Calculated properties

gaseous CoMe, name: methylcobalt by ωB97M-V//ωB97X-D3(BJ) (remark: a ground state's spin is unsure) -> Co 4s share of the extra electron's orbital in the relaxed anion 49 %, C 2p share of the extra electron's orbital in the relaxed anion 14 %, C 2s share of the extra electron's orbital in the relaxed anion 5 %, share of the extra electron's orbital in the relaxed anion that lies outside the free atoms' occupied shells 28 %, root-mean-square radius of the extra electron's orbital in the relaxed anion 2.6 Å